First-principles data

crystal, symmetry, system, functional, remark, result
wurtzite GaN, P63mc, "B on Ga's site next to In on Ga's site, charge +1, C1 symmetry, local vibrational mode: the 5th highest of 9, mostly of atoms other than the defect's B, in a phonon gap", r2SCAN, -, normalized kinetic energy distribution (KED) weight in the mode for a neighboring N atom 1.55 Å away from the defect's B 0.45; normalized kinetic energy distribution (KED) weight in the mode for a neighboring N atom 1.52 Å away from the defect's B 0.39
hexagonal lanthanum(III) oxide, -, "Zr_La-H_i, charge 0, C1 but nearly Cs symmetry, local vibrational mode: the 5th highest of 5, mostly of atoms other than the defect's H", r2SCAN, the structure may be metastable in r2SCAN; may lie within the host's longitudinal optical band, normalized kinetic energy distribution (KED) weight in the mode for a neighboring O atom 2.58 Å away from the defect's H 0.10; normalized kinetic energy distribution (KED) weight of the O atom contributing most to the mode out of 3 nearby 0.09; normalized kinetic energy distribution (KED) weight in the mode for a neighboring O atom 2.55 Å away from the defect's H 0.09; normalized kinetic energy distribution (KED) weight in the mode for a neighboring O atom 2.57 Å away from the defect's H 0.09; normalized kinetic energy distribution (KED) weight in the mode for a neighboring O atom 2.54 Å away from the defect's H 0.07; normalized kinetic energy distribution (KED) weight in the mode for a neighboring O atom 2.63 Å away from the defect's H 0.06
zinc-blende indium(III) phosphide, F-43m, "P_In-P_In, charge 0, C1 symmetry, local vibrational mode: the 2nd highest of 15 found about its light atoms", r2SCAN, further local modes may be missing, fraction of the mode's kinetic energy on the defect P whose nearest-P distance is the shorter 0.43; fractional contribution to the mode kinetic energy from one P neighbor 2.19 Å from the defect's P 0.32; fractional contribution to the mode kinetic energy from one P neighbor 2.22 Å from the defect's P 0.15; fractional contribution to the mode kinetic energy from one P neighbor 2.29 Å from the defect's P 0.06; tilt of the vibration direction away from a ⟨111⟩ axis for the defect P with the shorter separation from its nearest P 9 deg
4H-carborundum, -, "Mg_Si-V_C, 4H polytype, charge -1, Cs symmetry, local vibrational mode: the 3rd highest of 3, mostly of atoms other than the defect's Mg, in a phonon gap", r2SCAN, -, "fraction of the mode's kinetic energy on a C atom 2.12 Å from the defect's Mg atom 0.22; mode KE fraction on one C at 2.09 Å from defect Mg (higher of 2 values) 0.17; mode KE fraction on one C at 2.09 Å from defect Mg (lower of 2 values) 0.12; modal KE fraction (nearby C, higher value of 2) 0.06; mode kinetic energy fraction on the smaller contributor of 2 nearby C atoms 0.06; kinetic energy distribution (KED) fraction for the Mg atom in the defect 0.05"
α-quartz germanium oxide, -, "V_O-H_i, charge -1, C2 symmetry, local vibrational mode: the 3rd highest of 4, mostly of atoms other than the defect's H, in a phonon gap", r2SCAN, the structure may be metastable in r2SCAN, "normalized kinetic energy distribution (KED) weight in the mode for a neighboring O atom 0.97 Å away from the defect's H 0.31; modal KE fraction (nearby O, higher value of 2) 0.18; mode kinetic energy fraction on the smaller contributor of 2 nearby O atoms 0.13; kinetic energy distribution (KED) fraction for one germanium atom in the vicinity of the defect 0.06"
monoclinic hafnium dioxide, -, "N_O-Sn_Hf, charge +2, at a 3-fold site of O, C1 symmetry, local vibrational mode: the only one, mainly a stretch of O-N", r2SCAN, -, kinetic energy distribution (KED) fraction for the N atom in the defect 0.56; normalized kinetic energy distribution (KED) weight in the mode for a neighboring O atom 1.40 Å away from the defect's N 0.43